Computed values

We ran PET-OMat-S (machine-learned potential) on a 2D form of Mo2SeSTe2 (remark: doubtful: the cell and its end members may not have kept one structure) and found that its E_mix (reference: MoSeTe and MoSTe sheets of the same type) is -1.540 meV per atom.
We ran PET-MAD-S 1.6 (machine-learned potential) on a 2D form of Mo3Se2STe3 (remark: doubtful: the cell and its end members may not have kept one structure) and found that its E_mix (reference: MoSeTe and MoSTe sheets of the same type) is -5.208 meV per atom.